r²SCAN+U predicts that triclinic NiCoO₃ in P1̄ has a magnetic moment per atom of 0.00 Bohr magnetons per atom.